DFT results

a-IGTO (Ga:Sn:In = 50:32:18) by r²SCAN with HSE06's shift (remark: a learned potential made the glass) -> index of refraction (n) for 633 nm light 2.004
a-Se-Te-Ge-As (20 at.% Te, 17 at.% Ge and 6 at.% As, balance Se) by r²SCAN with HSE06's shift (remark: a learned potential made the glass) -> index of refraction (n) for 1550 nm light 2.829
amorphous As17Sb7S47Se29 by DFT (r2SCAN) (remark: a learned potential made the glass) -> zero-frequency dielectric constant 8.80
amorphous Ti91Si9 oxide by r²SCAN+rVV10 (remark: a learned potential made the glass) -> density ρ 3.774 g/cc, Young's modulus of elasticity 127 GPa, average cation CN 5.50, average bond length 1.915 Å, formation energy E_f -3.25 eV/atom